First-principles data

Calculations on the aqueous oxidation of the Si-Si bond of Si(SiH3)(CH3)(OH)-SiH3 (a cluster model of silicon with carbon) by HO2⁻ (3 further explicit waters, etchant at 1 mol/L, multistep oxidation) with r2SCAN-D4/SMD//B3LYP-D4 (remark: this method missed its lab check) yield a Gibbs energy of the reactant complex relative to the separated reactants (25 °C) of -14.1 kJ/mol, a Gibbs energy of the first transition state relative to the separated reactants (Si-O forms, 25 °C) of 29.9 kJ/mol, a Gibbs energy of the intermediate relative to the separated reactants (adduct, 25 °C) of 12.0 kJ/mol, a Gibbs energy of the second transition state relative to the separated reactants (Si-O forms, Si-Si breaks, O-O breaks and H transfer, 25 °C) of 1.2 kJ/mol and a Gibbs energy of the product complex relative to the separated reactants (25 °C) of -531.8 kJ/mol.

With PBE0-D3(BJ)/SMD//B3LYP-D4, we obtain for the aqueous cleavage of the Si-N bond of Si(NH2)3-NHSi(CH3)3 (a cluster model of SiCN) by water (helped by H3PO4) (3 further explicit waters, etchant at 1 mol/L, associative path) (remark: this method missed its lab check) a Gibbs energy of the reactant complex relative to the separated reactants (25 °C) of -29.8 kJ/mol, a Gibbs energy of the first transition state relative to the separated reactants (Si-O forms, 25 °C) of -4.4 kJ/mol, a Gibbs energy of the first intermediate relative to the separated reactants (adduct, 25 °C) of -20.0 kJ/mol, a Gibbs energy of the second transition state relative to the separated reactants (2 H transfers, 25 °C) of -13.0 kJ/mol, a Gibbs energy of the second intermediate relative to the separated reactants (adduct, 25 °C) of -74.4 kJ/mol and a Gibbs energy of the third intermediate relative to the separated reactants (adduct, 25 °C) of -65.4 kJ/mol.

Calculations on the aqueous cleavage of the Hf-O bond of Hf(OH)3-OSi(OH)3 (a cluster model of a silicate of Hf) by water (3 further explicit waters, in pure water, hydrolysis) with r2SCAN-D4/SMD//B3LYP-D4 (remark: this method missed its lab check; includes the metal's uptake of water; the metal may hold too few waters; forms with a further bridge, which can be much lower, were left out) yield a Gibbs energy of the reactant complex relative to the separated reactants (25 °C) of -45.5 kJ/mol, a Gibbs energy of the transition state relative to the separated reactants (Hf-O breaks, 25 °C) of -1.0 kJ/mol and a Gibbs energy of the product complex relative to the separated reactants (25 °C) of -30.8 kJ/mol.

Calculations on Si–O bond cleavage in Si(OSiH3)2F-OSiH3 (a cluster model of SiO2) by aqueous F⁻ in the presence of NH4⁺ (3 additional explicit water molecules, 1 M preassociated etchant, associative pathway) with LC-ωPBE-D3(BJ)/SMD//B3LYP-D4 (remark: this method missed its lab check) yield a Gibbs energy of the reactant complex relative to the separated reactants (25 °C) of 17.8 kJ/mol, a Gibbs energy of the first transition state relative to the separated reactants (Si-F forms, 25 °C) of 31.4 kJ/mol, a Gibbs energy of the first intermediate relative to the separated reactants (adduct, 25 °C) of 11.0 kJ/mol, a Gibbs energy of the second transition state relative to the separated reactants (Si-O forms, 25 °C) of 46.4 kJ/mol, a Gibbs energy of the second intermediate relative to the separated reactants (adduct, 25 °C) of 38.2 kJ/mol and a Gibbs energy of the third transition state relative to the separated reactants (3 H transfers, 25 °C) of 71.1 kJ/mol.

Calculations on the cleavage by aqueous HF of the Si–O bond in the PSG cluster model Si(OH)3-OPO(OH)2 (1 M etchant, 3 more waters treated explicitly, associative channel) with ωB97M-V/SMD//B3LYP-D4 (remark: this method missed its lab check) yield a Gibbs energy of the reactant complex relative to the separated reactants (25 °C) of -7.7 kJ/mol, a Gibbs energy of the first transition state relative to the separated reactants (Si-F forms and H transfer, 25 °C) of 26.5 kJ/mol, a Gibbs energy of the intermediate relative to the separated reactants (adduct, 25 °C) of -14.0 kJ/mol, a Gibbs energy of the second transition state relative to the separated reactants (Si-O breaks, 25 °C) of -6.2 kJ/mol and a Gibbs energy of the product complex relative to the separated reactants (25 °C) of -27.4 kJ/mol.

With ωB97M-V/SMD//B3LYP-D4, we obtain for the reaction of HF with Sc(OH)2(H2O)–OSc(OH)2(H2O) (model compound for Sc2O3) that cleaves the Sc–O linkage in aqueous solution (3 extra explicit H2O, [etchant] = 1 M, incoming ligand coordinates to the metal first) (remark: this method missed its lab check; includes the metal's uptake of water; the metal may hold too few waters; forms with a further bridge, which can be much lower, were left out) a Gibbs energy of the reactant complex relative to the separated reactants (25 °C) of -71.7 kJ/mol, a Gibbs energy of the first transition state relative to the separated reactants (Sc-F forms, 25 °C) of -45.7 kJ/mol, a Gibbs energy of the first intermediate relative to the separated reactants (with the bond whole and a new group other than water on the metal, 25 °C) of -120.5 kJ/mol, a Gibbs energy of the second transition state relative to the separated reactants (2 H transfers, 25 °C) of -73.9 kJ/mol, a Gibbs energy of the second intermediate relative to the separated reactants (with the bond whole and a new group other than water on the metal, 25 °C) of -81.3 kJ/mol and a Gibbs energy of the third transition state relative to the separated reactants (Sc-O breaks, 25 °C) of -65.8 kJ/mol.

Calculations on the aqueous cleavage of the Ga-P bond of Ga(OH)2(H2O)-PH2 (a cluster model of GaP) by water (helped by NH3) (3 further explicit waters, etchant at 1 mol/L, hydrolysis) with LC-ωPBE-D3(BJ)/SMD//B3LYP-D4 (remark: this method missed its lab check; includes the metal's uptake of water; the metal may hold too few waters) yield a Gibbs energy of the reactant complex relative to the separated reactants (25 °C) of -24.6 kJ/mol, a Gibbs energy of the first transition state relative to the separated reactants (H transfer, 25 °C) of 41.9 kJ/mol, a Gibbs energy of the intermediate relative to the separated reactants (with the bond whole and no new group other than water on the metal, 25 °C) of 0.4 kJ/mol and a Gibbs energy of the product complex relative to the separated reactants (25 °C) of -28.0 kJ/mol.

With DLPNO-CCSD(T)/CBS//B3LYP-D4 plus ωB97M-V/SMD solvation, we obtain for the HF-assisted hydrolysis of the Si–Cl bond in SiCl2(OH)-Cl in aqueous solution (1 M etchant, 3 more waters treated explicitly, associative channel) (remark: this method missed its lab check) a Gibbs energy of the reactant complex relative to the separated reactants (25 °C) of 32.9 kJ/mol, a Gibbs energy of the first transition state relative to the separated reactants (Si-O forms and H transfer, 25 °C) of 57.4 kJ/mol, a Gibbs energy of the first intermediate relative to the separated reactants (adduct, 25 °C) of 36.5 kJ/mol, a Gibbs energy of the second transition state relative to the separated reactants (2 H transfers, 25 °C) of 47.2 kJ/mol, a Gibbs energy of the second intermediate relative to the separated reactants (adduct, 25 °C) of 25.0 kJ/mol and a Gibbs energy of the third transition state relative to the separated reactants (Si-Cl breaks and H transfer, 25 °C) of 36.0 kJ/mol.

Calculations on the aqueous cleavage of the Si-Ge bond of Si(OSiH3)2(GeH3)-GeH3 (a cluster model of SiGe under its native oxide) by F⁻ (3 further explicit waters, etchant at 1 mol/L, associative path) with ωB97M-V/SMD//B3LYP-D4 (remark: this method missed its lab check) yield a Gibbs energy of the reactant complex relative to the separated reactants (25 °C) of 42.6 kJ/mol, a Gibbs energy of the first intermediate relative to the separated reactants (adduct, 25 °C) of 23.4 kJ/mol, a Gibbs energy of the second transition state relative to the separated reactants (Si-Ge breaks, 25 °C) of 37.5 kJ/mol, a Gibbs energy of the second intermediate relative to the separated reactants (with the bond broken and a new group on the center, 25 °C) of 13.4 kJ/mol, a Gibbs energy of the third intermediate relative to the separated reactants (with the bond broken and a new group on the center, 25 °C) of 33.2 kJ/mol and a Gibbs energy of the product complex relative to the separated reactants (25 °C) of -73.8 kJ/mol.

With ωB97M-V/C-PCM//B3LYP-D4, we obtain for the aqueous cleavage of the Si-O bond of Si(CH3)3-OSi(CH3)3 by water (3 further explicit waters, in pure water, direct path with no adduct) (remark: this method missed its lab check) a Gibbs energy of the reactant complex relative to the separated reactants (25 °C) of 28.4 kJ/mol, a Gibbs energy of the transition state relative to the separated reactants (Si-O forms, Si-O breaks and 4 H transfers, 25 °C) of 175.7 kJ/mol and a Gibbs energy of the product complex relative to the separated reactants (25 °C) of 31.6 kJ/mol.

Calculations on the aqueous cleavage of the B-O bond of B(OH)2-OPO(OH)2 (a cluster model of borophosphosilicate glass) by HF with H3O⁺ (3 additional explicit water molecules, 1 M preassociated etchant, associative pathway) with LC-ωPBE-D3(BJ)/SMD//B3LYP-D4 (remark: this method missed its lab check) yield a Gibbs energy of the reactant complex relative to the separated reactants (25 °C) of 3.5 kJ/mol, a Gibbs energy of the first transition state relative to the separated reactants (B-F forms, 25 °C) of 36.2 kJ/mol, a Gibbs energy of the intermediate relative to the separated reactants (adduct, 25 °C) of -10.7 kJ/mol, a Gibbs energy of the second transition state relative to the separated reactants (B-O breaks, 25 °C) of 14.9 kJ/mol and a Gibbs energy of the product complex relative to the separated reactants (25 °C) of -7.3 kJ/mol.

Calculations on the cleavage of the Si–O bond in the Hf silicate model cluster Si(OH)3-OHf(OH)3 by aqueous H3PO4 (1 M etchant, 3 more waters treated explicitly, associative channel) with LC-ωPBE-D3(BJ)/SMD//B3LYP-D4 (remark: this method missed its lab check; includes the metal's uptake of water; the metal may hold too few waters; forms with a further bridge, which can be much lower, were left out) yield a Gibbs energy of the reactant complex relative to the separated reactants (25 °C) of -60.3 kJ/mol, a Gibbs energy of the first transition state relative to the separated reactants (Si-O forms and H transfer, 25 °C) of -2.7 kJ/mol, a Gibbs energy of the intermediate relative to the separated reactants (adduct, 25 °C) of -15.0 kJ/mol, a Gibbs energy of the second transition state relative to the separated reactants (Si-O breaks, 25 °C) of 2.4 kJ/mol and a Gibbs energy of the product complex relative to the separated reactants (25 °C) of -44.7 kJ/mol.

Calculations on the aqueous cleavage of the Al-O bond of Al(OH)2(H2O)-OSi(OH)3 (a cluster model of a silicate of Al) by acid hydrolysis with H3O⁺ (hydrolysis in 1 M etchant with 3 extra explicit solvent waters) with DLPNO-CCSD(T)/CBS//B3LYP-D4 plus ωB97M-V/SMD solvation (remark: this method missed its lab check; includes the metal's uptake of water; the metal may hold too few waters; forms with a further bridge, which can be much lower, were left out) yield a Gibbs energy of the reactant complex relative to the separated reactants (25 °C) of -14.0 kJ/mol, a Gibbs energy of the transition state relative to the separated reactants (Al-O breaks, 25 °C) of 27.5 kJ/mol and a Gibbs energy of the product complex relative to the separated reactants (25 °C) of 11.4 kJ/mol.

Calculations on the aqueous cleavage of the Si-Si bond of SiHF-Si on an edge of a ten-atom cage cut from silicon and capped with H, as on a (100) face (a cluster model of silicon) by F⁻ (3 further explicit waters, etchant at 1 mol/L, associative path) with r2SCAN-D4/SMD//B3LYP-D4 (remark: this method missed its lab check) yield a Gibbs energy of the reactant complex relative to the separated reactants (25 °C) of 32.8 kJ/mol, a Gibbs energy of the first intermediate relative to the separated reactants (adduct, 25 °C) of 7.6 kJ/mol, a Gibbs energy of the second intermediate relative to the separated reactants (with the bond broken and a new group on the center, 25 °C) of 40.8 kJ/mol, a Gibbs energy of the third transition state relative to the separated reactants (Si-O forms, 25 °C) of 50.1 kJ/mol, a Gibbs energy of the third intermediate relative to the separated reactants (with the bond broken and a new group on the center, 25 °C) of 40.9 kJ/mol and a Gibbs energy of the fourth transition state relative to the separated reactants (H transfer, 25 °C) of 37.7 kJ/mol.

With ωB97M-V/SMD//B3LYP-D4, we obtain for the aqueous cleavage of the Si-O bond of Si(CH3)-O at a corner of the cage Si4O6, whose other corners bear H (a cluster model of a low-k organosilicate) by water (helped by H3PO4) (3 additional explicit water molecules, 1 M etchant, direct pathway without adduct formation) (remark: this method missed its lab check) a Gibbs energy of the reactant complex relative to the separated reactants (25 °C) of 26.3 kJ/mol, a Gibbs energy of the transition state relative to the separated reactants (Si-O forms, Si-O breaks and 4 H transfers, 25 °C) of 76.5 kJ/mol and a Gibbs energy of the product complex relative to the separated reactants (25 °C) of -35.1 kJ/mol.

Calculations on the aqueous cleavage of the B-O bond of [B(OH)2F-OSiH3]⁻ (a cluster model of borosilicate glass) by water (3 further explicit waters, in pure water, dissociative path) with r2SCAN-D4/SMD//B3LYP-D4 (remark: this method missed its lab check) yield a Gibbs energy of the reactant complex relative to the separated reactants (25 °C) of 2.3 kJ/mol, a Gibbs energy of the first transition state relative to the separated reactants (B-O breaks, 25 °C) of 49.5 kJ/mol, a Gibbs energy of the intermediate relative to the separated reactants (with the bond broken and nothing in its place, 25 °C) of 24.2 kJ/mol, a Gibbs energy of the second transition state relative to the separated reactants (B-O forms, 25 °C) of 45.7 kJ/mol and a Gibbs energy of the product complex relative to the separated reactants (25 °C) of 13.2 kJ/mol.

Calculations on aqueous Ga-N scission with OH⁻ as the etching species (Ga(OH)2(H2O)-NHGa(OH)2(H2O) cluster for GaN) (hydrolysis in 1 M etchant with 3 extra explicit solvent waters) with ωB97M-V/SMD//B3LYP-D4 (remark: this method missed its lab check; includes the metal's uptake of water; the metal may hold too few waters; forms with a further bridge, which can be much lower, were left out) yield a Gibbs energy of the reactant complex relative to the separated reactants (25 °C) of -56.8 kJ/mol, a Gibbs energy of the transition state relative to the separated reactants (Ga-N breaks, 25 °C) of 6.4 kJ/mol and a Gibbs energy of the product complex relative to the separated reactants (25 °C) of -60.0 kJ/mol.

With PBE0-D3(BJ)/SMD//B3LYP-D4, we obtain for the aqueous GeH(GeH3)2-H + HF2⁻ reaction (Ge–H scission in a cluster model of Ge) (2 additional explicit water molecules, 1 M etchant, direct pathway without adduct formation) (remark: this method missed its lab check) a Gibbs energy of the reactant complex relative to the separated reactants (25 °C) of 29.9 kJ/mol, a Gibbs energy of the transition state relative to the separated reactants (Ge-F forms, Ge-H breaks and H transfer, 25 °C) of 132.2 kJ/mol and a Gibbs energy of the product complex relative to the separated reactants (25 °C) of 34.5 kJ/mol.

Calculations on the aqueous cleavage of the Ge-O bond of GeH3-OH by HF with H3O⁺ (3 further explicit waters, etchant at 1 mol/L, its parts already together, associative path) with r2SCAN-D4/SMD//B3LYP-D4 (remark: this method missed its lab check) yield a Gibbs energy of the reactant complex relative to the separated reactants (25 °C) of 14.3 kJ/mol, a Gibbs energy of the intermediate relative to the separated reactants (adduct, 25 °C) of 9.6 kJ/mol, a Gibbs energy of the second transition state relative to the separated reactants (Ge-O breaks, 25 °C) of 14.0 kJ/mol and a Gibbs energy of the product complex relative to the separated reactants (25 °C) of 4.8 kJ/mol.

Calculations on Zr-N scission by OH⁻ at an oxidized Zr nitride surface (aqueous, cluster model Zr(OH)3-NHZr(OH)3) (hydrolysis in 1 M etchant with 3 extra explicit solvent waters) with ωB97M-V/SMD//B3LYP-D4 (remark: this method missed its lab check; includes the metal's uptake of water; the metal may hold too few waters; forms with a further bridge, which can be much lower, were left out) yield a Gibbs energy of the reactant complex relative to the separated reactants (25 °C) of -162.7 kJ/mol and a Gibbs energy of the product complex relative to the separated reactants (25 °C) of -190.3 kJ/mol.

Calculations on the aqueous cleavage of the Al-O bond of Al(OH)2(H2O)-OAl(OH)2(H2O) (a cluster model of Al2O3) by acetic acid (3 further explicit waters, etchant at 1 mol/L, a path on which the metal first binds the new group) with LC-ωPBE-D3(BJ)/SMD//B3LYP-D4 (remark: this method missed its lab check; includes the metal's uptake of water; the metal may hold too few waters; forms with a further bridge, which can be much lower, were left out) yield a Gibbs energy of the reactant complex relative to the separated reactants (25 °C) of -6.9 kJ/mol, a Gibbs energy of the first transition state relative to the separated reactants (Al-O forms and H transfer, 25 °C) of 18.6 kJ/mol, a Gibbs energy of the intermediate relative to the separated reactants (with the bond whole and a new group other than water on the metal, 25 °C) of -31.6 kJ/mol, a Gibbs energy of the second transition state relative to the separated reactants (Al-O breaks, 25 °C) of 23.8 kJ/mol and a Gibbs energy of the product complex relative to the separated reactants (25 °C) of -5.2 kJ/mol.

With LC-ωPBE-D3(BJ)/SMD//B3LYP-D4, we obtain for H3PO4-induced Si–O bond rupture in the HSQ model compound SiH2(OH)–OSiH3 in aqueous media (1 M etchant, 3 more waters treated explicitly, associative channel) (remark: this method missed its lab check) a Gibbs energy of the reactant complex relative to the separated reactants (25 °C) of 21.9 kJ/mol, a Gibbs energy of the first transition state relative to the separated reactants (Si-O forms, 25 °C) of 66.2 kJ/mol, a Gibbs energy of the intermediate relative to the separated reactants (adduct, 25 °C) of 60.4 kJ/mol, a Gibbs energy of the second transition state relative to the separated reactants (Si-O breaks and H transfer, 25 °C) of 59.5 kJ/mol and a Gibbs energy of the product complex relative to the separated reactants (25 °C) of 35.3 kJ/mol.

Calculations on OH⁻ attack on Si(OH)F2-H in water leading to Si–H cleavage (1 M etchant, 3 more waters treated explicitly, associative channel) with r2SCAN-D4/SMD//B3LYP-D4 (remark: this method missed its lab check) yield a Gibbs energy of the reactant complex relative to the separated reactants (25 °C) of -38.9 kJ/mol, a Gibbs energy of the first transition state relative to the separated reactants (Si-O forms and 2 H transfers, 25 °C) of 10.3 kJ/mol, a Gibbs energy of the first intermediate relative to the separated reactants (adduct, 25 °C) of -52.2 kJ/mol, a Gibbs energy of the second transition state relative to the separated reactants (Si-H breaks, 25 °C) of 6.3 kJ/mol, a Gibbs energy of the second intermediate relative to the separated reactants (with the bond broken and a new group on the center, 25 °C) of -11.8 kJ/mol and a Gibbs energy of the third transition state relative to the separated reactants (2 H transfers, 25 °C) of -12.5 kJ/mol.

With r2SCAN-D4/SMD//B3LYP-D4, we obtain for NH2O⁻-induced Si–Si cleavage of SiH2(SiH3)-SiH3 in water (cluster model for Si) (1 M etchant, 3 more waters treated explicitly, associative channel) (remark: this method missed its lab check) a Gibbs energy of the reactant complex relative to the separated reactants (25 °C) of 21.9 kJ/mol, a Gibbs energy of the first transition state relative to the separated reactants (Si-O forms, 25 °C) of 24.5 kJ/mol, a Gibbs energy of the first intermediate relative to the separated reactants (adduct, 25 °C) of 10.5 kJ/mol, a Gibbs energy of the second transition state relative to the separated reactants (Si-Si breaks, 25 °C) of 55.7 kJ/mol, a Gibbs energy of the second intermediate relative to the separated reactants (with the bond broken and a new group on the center, 25 °C) of 53.7 kJ/mol and a Gibbs energy of the third transition state relative to the separated reactants (H transfer, 25 °C) of 64.9 kJ/mol.

With ωB97M-V/SMD//B3LYP-D4, we obtain for the aqueous cleavage of the Ga-Sb bond of GaCl2(H2O)-SbH2 (a cluster model of GaSb) by water (3 further explicit waters, in pure water, hydrolysis) (remark: this method missed its lab check; includes the metal's uptake of water; the metal may hold too few waters) a Gibbs energy of the reactant complex relative to the separated reactants (25 °C) of -2.8 kJ/mol, a Gibbs energy of the first transition state relative to the separated reactants (H transfer, 25 °C) of 93.3 kJ/mol, a Gibbs energy of the intermediate relative to the separated reactants (with the bond whole and no new group other than water on the metal, 25 °C) of 58.3 kJ/mol, a Gibbs energy of the second transition state relative to the separated reactants (Ga-Sb breaks, 25 °C) of 68.2 kJ/mol and a Gibbs energy of the product complex relative to the separated reactants (25 °C) of 11.9 kJ/mol.

With ωB97M-V/C-PCM//B3LYP-D4, we obtain for the Ge-Te hydrolysis step in acidic wet etching of GeTe (modeled by the GeH2(OH)-TeGeH3 cluster) with aqueous H3O⁺ (3 additional explicit water molecules, 1 M etchant, direct pathway without adduct formation) (remark: this method missed its lab check; probably too high, as the hydronium must stay beside the bond) a Gibbs energy of the reactant complex relative to the separated reactants (25 °C) of 33.2 kJ/mol, a Gibbs energy of the first transition state relative to the separated reactants (3 H transfers, 25 °C) of 122.4 kJ/mol, a Gibbs energy of the intermediate relative to the separated reactants (with the bond whole, 25 °C) of 125.6 kJ/mol, a Gibbs energy of the second transition state relative to the separated reactants (Ge-O forms and Ge-Te breaks, 25 °C) of 122.8 kJ/mol and a Gibbs energy of the product complex relative to the separated reactants (25 °C) of 76.8 kJ/mol.

With PBE0-D3(BJ)/SMD//B3LYP-D4, we obtain for Zr-O bond scission in Zr(OH)3-OSi(OH)3 (Zr silicate cluster model) by aqueous HF in the presence of H3O⁺ (3 additional explicit water molecules, 1 M preassociated etchant, incoming ligand binds to the metal first) (remark: this method missed its lab check; includes the metal's uptake of water; the metal may hold too few waters; forms with a further bridge, which can be much lower, were left out) a Gibbs energy of the reactant complex relative to the separated reactants (25 °C) of -65.5 kJ/mol, a Gibbs energy of the first transition state relative to the separated reactants (Zr-F forms, 25 °C) of -29.0 kJ/mol, a Gibbs energy of the first intermediate relative to the separated reactants (with the bond whole and a new group other than water on the metal, 25 °C) of -103.3 kJ/mol, a Gibbs energy of the second transition state relative to the separated reactants (2 H transfers, 25 °C) of -61.9 kJ/mol, a Gibbs energy of the second intermediate relative to the separated reactants (with the bond whole and a new group other than water on the metal, 25 °C) of -68.9 kJ/mol and a Gibbs energy of the third transition state relative to the separated reactants (Zr-O breaks, 25 °C) of -45.9 kJ/mol.

With LC-ωPBE-D3(BJ)/SMD//B3LYP-D4, we obtain for the aqueous cleavage of the Si-O bond of Si(OH)3-OCH3 (a cluster model of deposited SiO2) by F⁻ (1 M etchant, 3 more waters treated explicitly, associative channel) (remark: this method missed its lab check) a Gibbs energy of the reactant complex relative to the separated reactants (25 °C) of 15.2 kJ/mol, a Gibbs energy of the first transition state relative to the separated reactants (Si-F forms, 25 °C) of 48.1 kJ/mol, a Gibbs energy of the intermediate relative to the separated reactants (adduct, 25 °C) of 35.3 kJ/mol, a Gibbs energy of the second transition state relative to the separated reactants (Si-O breaks and 2 H transfers, 25 °C) of 78.9 kJ/mol and a Gibbs energy of the product complex relative to the separated reactants (25 °C) of 31.7 kJ/mol.

Calculations on Si–N bond cleavage in SiF3-N(SiH3)2 (silicon nitride cluster model) via acid hydrolysis with aqueous H3O⁺ (1 M etchant, 3 more waters treated explicitly, associative channel) with DLPNO-CCSD(T)/CBS//B3LYP-D4 plus ωB97M-V/SMD solvation (remark: this method missed its lab check) yield a Gibbs energy of the reactant complex relative to the separated reactants (25 °C) of 42.0 kJ/mol, a Gibbs energy of the first transition state relative to the separated reactants (Si-O forms, 25 °C) of 65.2 kJ/mol, a Gibbs energy of the first intermediate relative to the separated reactants (adduct, 25 °C) of 65.7 kJ/mol, a Gibbs energy of the second intermediate relative to the separated reactants (adduct, 25 °C) of 71.5 kJ/mol, a Gibbs energy of the third transition state relative to the separated reactants (H transfer, 25 °C) of 84.6 kJ/mol and a Gibbs energy of the third intermediate relative to the separated reactants (adduct, 25 °C) of 39.6 kJ/mol.

Calculations on Si–O scission in Si(OH)F2-OH by HF2⁻(aq) (1 M etchant, 3 more waters treated explicitly, associative channel) with ωB97M-V/C-PCM//B3LYP-D4 (remark: this method missed its lab check) yield a Gibbs energy of the reactant complex relative to the separated reactants (25 °C) of 0.1 kJ/mol, a Gibbs energy of the first transition state relative to the separated reactants (Si-F forms, 25 °C) of 16.0 kJ/mol, a Gibbs energy of the first intermediate relative to the separated reactants (adduct, 25 °C) of -8.7 kJ/mol, a Gibbs energy of the second transition state relative to the separated reactants (Si-O forms and H transfer, 25 °C) of 23.2 kJ/mol, a Gibbs energy of the second intermediate relative to the separated reactants (adduct, 25 °C) of 12.0 kJ/mol and a Gibbs energy of the third transition state relative to the separated reactants (Si-O breaks and H transfer, 25 °C) of 25.0 kJ/mol.

Calculations on Si-Si bond cleavage in Si(SiH3)2(OH)-SiH3 (a cluster model of silicon) by HF in aqueous solution (1 M etchant, 2 more waters treated explicitly, associative channel) with r2SCAN-D4/SMD//B3LYP-D4 (remark: this method missed its lab check) yield a Gibbs energy of the reactant complex relative to the separated reactants (25 °C) of 14.8 kJ/mol, a Gibbs energy of the first transition state relative to the separated reactants (Si-F forms and 2 H transfers, 25 °C) of 59.7 kJ/mol, a Gibbs energy of the intermediate relative to the separated reactants (adduct, 25 °C) of 58.1 kJ/mol, a Gibbs energy of the second transition state relative to the separated reactants (Si-Si breaks and 2 H transfers, 25 °C) of 102.8 kJ/mol and a Gibbs energy of the product complex relative to the separated reactants (25 °C) of -77.1 kJ/mol.

With ωB97M-V/C-PCM//B3LYP-D4, we obtain for Si-N hydrolysis in Si(OH)3-NH2 (SiN cluster model, aqueous, ethylenediamine-assisted) (1 M etchant, 3 more waters treated explicitly, associative channel) (remark: this method missed its lab check) a Gibbs energy of the reactant complex relative to the separated reactants (25 °C) of 12.1 kJ/mol, a Gibbs energy of the first transition state relative to the separated reactants (Si-O forms and H transfer, 25 °C) of 42.3 kJ/mol, a Gibbs energy of the first intermediate relative to the separated reactants (adduct, 25 °C) of 19.8 kJ/mol, a Gibbs energy of the second intermediate relative to the separated reactants (adduct, 25 °C) of -8.0 kJ/mol, a Gibbs energy of the third transition state relative to the separated reactants (Si-N breaks, 25 °C) of 6.4 kJ/mol and a Gibbs energy of the product complex relative to the separated reactants (25 °C) of -36.4 kJ/mol.